Formula  Space group  Case  Theory  Result  measured
ScSbTe  Pnma  (010) surface, 8.1 Å film  BEEF-vdW  workfunction 4.78 eV  -
zinc(II) oxide(11-20) surface  R3m  9.7 Å thick film  DFT-LDA  calculated electronic band gap 1.42 eV  bulk ZnO (hexagonal): band gap = 3.2 eV (300 K, direct)
Al₄Cu₄WTa₃  Cm  neutral vacancy on the tantalum sublattice (next to 5 Al, 7 Cu, 3 Ta and 1 W), cell size N_atoms = 36  r²SCAN+SOC  D(E) averaged from about 0.4 eV below to about 0.4 eV above EF 0.437 states/eV per atom  -
rock-salt magnesia  -  cobalt substituting for magnesium, sublattice concentration 1/27  LDA+U+SOC  cell spin magnetic moment 2.989 μB; maximum spin magnetic moment on a single atom 2.700 μB; largest single-atom μ_orb (magnitude) 1.092 μB  -
As₂SO₂  C2  -  r²SCAN+D3(BJ)  formation enthalpy -0.82 eV atom⁻¹  -
Ga₂CuAuLa  Cmme  lithium substituting for gold, sublattice concentration 1/6  r2SCAN meta-GGA  D(E) averaged from about 0.4 eV below to about 0.4 eV above EF 0.525 states/eV per atom  -
W₂Ir₂ZrHf  Imm2  -  MACE-MPA-0 (machine-learned potential)  formation enthalpy -0.52 eV atom⁻¹  -
AuPd₇  Fm-3m  cobalt substituting for palladium (next to 2 Au and 10 Pd), 14.3% Co doping  rev-vdW-DF2+SOC  D(E) averaged from about 0.4 eV below to about 0.4 eV above EF 1.440 states/eV per atom; maximum spin magnetic moment on a single atom 2.109 μB; largest single-atom μ_orb (magnitude) 0.141 μB  -